Simulation summary

We ran HSE06 at r2SCAN's lattice on C on O's site next to Si on Hf's site in HfZrO4 [Pc] (polar orthorhombic phase, Hf and Zr in alternate (001) planes, charge +2, at a 4-fold site of O, C1 symmetry) and found that its ⟨d(C–O)⟩ over 2 O neighbors of the defect C is 1.458 angstrom and its ⟨d(Si–O)⟩ over 2 O neighbors of the defect Si is 1.702 angstrom.